First-principles data

Within rVV10, BeInAlTeSe3 [P1, triclinic] (remark: doubtful: it includes the strain energy of another functional's geometry) is found to have a mixing enthalpy with respect to I-4 BeInAlSe4 and I-4 BeInAlTe4 of 10.87 meV atom⁻¹.
BeInAlTe2Se2 [C2] was studied in HSE06 (remark: doubtful: it includes the strain energy of another functional's geometry), where its mixing enthalpy with respect to I-4 BeInAlSe4 and I-4 BeInAlTe4 equals 14.21 meV atom⁻¹.